Calculated properties

Compound	Symmetry	System	Method	Vacuum work function [eV]	experiment
YNiSi₃	Cmmm, No. 65	(100)-oriented surface, 3.9 Å film	DFT-r2SCAN	4.43	-
TaN	P-6m2	(11-20) surface, 8.7 Å film	DFT-PBE	4.43	TaN (phase not stated): work function 4.3 eV (film, approximate, gate metal)
Fe₂CoAu	Pmmm, No. 47	(110)-oriented surface, 8.5 Å film	DFT-PBEsol	5.01	-
ditantalum nitride (Ta₂N)	P3̄1m, No. 162	(101̄0)-oriented surface, 4.6 Å film	DFT-PBEsol	3.77	-
La₃Mg	-	(111)-oriented slab, about 9 Å thick, with Pt for the outermost La	DFT-PBEsol	4.02	-
TaW₆	C2/m, No. 12	(001)-oriented surface, 7.0 Å film	DFT-PBEsol	4.14	-
RePtS₂Te₂	Imm2, No. 44	(110)-oriented surface, 15.3 Å film	DFT-PBE	4.98	-
NbW	Cmmm, No. 65	(010)-oriented surface, 9.1 Å film	DFT-PBE	4.59	-